Calculated properties

1. LiAgF2 [R-3m]: hybrid DFT (HSE06) formation energy -2.0 eV per atom